Compound	System	Functional	Remark	Surface energy γ [J m⁻²]
B27 titanium monosilicide	(001) surface, 5.0 Å thick film	GGA-PBEsol	doubtful: it includes the strain energy of another functional's geometry	2.62